fcc Cu Σ5(310)[001] symmetric tilt grain boundary with substitutional Ge, 0 K tensile test normal to the grain boundary with no lateral cell relaxation, one Ge atom for every 0.20 nm² of boundary, 40-site bicrystal model measuring 3.6 Å in its narrowest direction with a boundary every 12 Å, original gauge length for strain taken as the clean bicrystal's length
functional: r2SCAN
most-elongated Cu-Cu bond distance at the stress peak: 3.91 Å
largest empty-sphere radius at the maximum stress, measured to nuclear centres: 2.2 Å
max. lateral slip, neighbouring atoms, at peak stress: 0.4 Å